formula	space group	functional	result
orthorhombic BiSbSe3	-	r2SCAN shifted to the HSE06 gap + SOC	RI at 589 nm (along a) 4.45; refractive index n along [010] at λ = 589 nm 4.88; refractive index along the c axis at 589 nm 5.08
Hf3Au4Sn4	I-42m	r2SCAN shifted to the HSE06 gap	calculated absorption onset relative to the band gap 0.76 eV; direct optical absorption onset E_onset at 10 μm⁻¹ 1.63 eV; absorption coefficient at 589 nm from direct transitions 63 per μm; ideal solar cell efficiency η (thickness L = 0.5 μm, direct absorption) 9.2 %
AuRhCa2	P4/mmm	r2SCAN meta-GGA	Rh 4d electron count per atom (filled states) 9.0; mean energy of the filled rhodium 4d states measured from the Fermi level -1.38 eV; Au 5d electron count per atom (filled states) 9.8; mean energy of the filled gold 5d states measured from the Fermi level -4.80 eV
GaPt2SrSi	P4/nmm	r2SCAN meta-GGA	C_abs/V of a small sphere in water (400–700 nm) 28 μm²/μm³; C_abs/V of a small sphere in water (700–1350 nm) 4.2 μm²/μm³
Cu2NaKSe2	P-3m1	r2SCAN shifted to the HSE06 gap	calculated absorption onset relative to the band gap 0.01 eV; direct optical absorption onset E_onset at 10 μm⁻¹ 2.29 eV; absorption coefficient at 589 nm from direct transitions 7.4 per μm; ideal solar cell efficiency η (thickness L = 0.5 μm, direct absorption) 32.5 %
IrNb2Si2	C2/m	r2SCAN meta-GGA	average interband ε₂ between 800 and 2500 nm 37
PdSrF6	R-3	r2SCAN meta-GGA	V/N 13 Å³/atom
Ba2GeTe3	C2/c	r2SCAN+rVV10	conduction-band density-of-states effective mass 0.72 m_e; 300 K effective density of conduction-band states NC 1.5e+19 per cm³; energy difference between the first and second conduction bands 0.10 eV; valence-band hole effective mass 1.6 m_e; hole density-of-states effective mass 3.2 m_e; NV (300 K) 1.5e+20 per cm³